First-principles data

SnTe (space group Cmcm) by optB86b-vdW → E_form -0.3 eV/atom; vs experiment: SnTe (Fm-3m): formation enthalpy = -60.67 kJ/mol, or -0.3144 eV/atom
CuPt2Zr (space group Pmmn) by r2SCAN → E_form -0.9 eV/atom
HfCaN2 (space group P4_32_12) by r2SCAN → E_form -1.7 eV/atom
PdMg11Sr (space group C2/m) by r2SCAN → E_form -0.1 eV/atom
full-Heusler BiAuSr2 by r2SCAN → E_form -1.0 eV/atom
NbLaGe3 (space group P6_3/mmc) by r2SCAN+rVV10 → E_form -0.7 eV/atom
lutetium dodecaboride (LuB12) (space group Fm-3m) by r2SCAN → E_form -0.3 eV/atom
Ag3Mg5La2 (space group Cmc2_1) by r2SCAN+rVV10 → E_form -0.2 eV/atom
orthorhombic triiron boride by r2SCAN → E_form -0.2 eV/atom
TiGe (space group Fm-3m), without spin polarization by r2SCAN → E_form -0.5 eV/atom
BiK3Se3 (space group P2_13) by r2SCAN+rVV10 → E_form -1.1 eV/atom
TaYB4 (space group Pbam) by r2SCAN → E_form -0.7 eV/atom
MnBa2Si2O7 (space group P-42_1m) by HSE06 → E_form -2.9 eV/atom
thiospinel magnesium thiochromite by r2SCAN → E_form -1.3 eV/atom
ZnMg3N (space group Pm-3m) by r2SCAN → E_form -0.4 eV/atom
MnNiCu2O4 (space group P2/m) by r2SCAN+U → E_form -1.3 eV/atom
RbLiMgO2 (space group C2/m) by r2SCAN → E_form -2.1 eV/atom
CsLaW2O8 (space group P4/nnc) by HSE06 → E_form -2.6 eV/atom
post-perovskite calcium metastannate by r2SCAN → E_form -2.5 eV/atom
scheelite-type silver pertechnetate by r2SCAN → E_form -1.2 eV/atom
PtFe7N2 (space group Fm-3m) by r2SCAN → E_form -0.1 eV/atom
CoK2O4 (space group Pnma) by r2SCAN → E_form -1.2 eV/atom
Bi15Ba8PO48 (space group P312) by r2SCAN → E_form -1.5 eV/atom
SrH2O (space group P4/nmm) by HSE06 → E_form -1.4 eV/atom